When the Va$_{\mathrm{O}}$-Ti$_{\mathrm{Hf}}$ complex in polar orthorhombic hafnium dioxide (Pca2$_1$, No. 29) (charge -1, spin 1/2, on the O site with 4 Hf at a mean 2.18 Å, about C1 symmetry, nucleus: Hf with 7 O at 2.03 to 2.25 Å, 3.91 Å from the atom with the most spin) is calculated with DD-PBE0 on HSE06 geometries (remark: the electron may be partly the host's own), the net unpaired spin inside the atomic Voronoi polyhedron is 0.003 electrons.
When inward diffusion of F at the Si-terminated IrSi(011) surface (axes b < a < c, the most weakly bound atom of an adsorbed layer of 5.1 F atoms/nm² (4 per cell), with the others left on the surface, from its most stable site up to 2.15 Å deep to that 2.15 to 4.3 Å deep) is calculated with RPBE + harmonic transition-state theory on rescaled rev-vdW-DF2 geometries and vibrations (remark: not checked against measurements; a host atom moved far off its site; a whole plane shifted sideways, so it may depend on the slab's size), the decadic logarithm of the 200 °C rate coefficient in s⁻¹ is -3.6, the decadic logarithm of the 300 °C rate coefficient in s⁻¹ is -0.8 and the decadic logarithm of the 400 °C rate coefficient in s⁻¹ is 1.1.
When an O atom (bonded to 2 In, 1 Ga and 1 Zn; 3.98 Å from the defect) at interstitial H (charge +1; as a hydroxyl; nearest metals Zn at 2.5 Å, In at 2.6 Å, Zn at 2.7 Å, Ga at 2.9 Å and Zn at 2.9 Å) in amorphous InGaZnO_x (In/Ga/Zn molar ratio 2/1/1) is calculated with LAK on r2SCAN geometries (remark: such values missed their lab check; a learned potential made the glass; includes a lasting rearrangement of the glass), the C_Q(¹⁷O) is 2.57 MHz.
We ran LDA on antipolar orthorhombic ZrO$_2$ (Pbca) with 6.25% of the cations replaced by Al and 3.12% of the anions by Cl (zero external stress, random alloy modelled by one Zr$_{30}$Al$_2$O$_{62}$Cl$_2$ SQS) (remark: not checked against measurements) and found that its ΔE relative to the polar Pca2_1 phase is 4.3 meV per formula unit.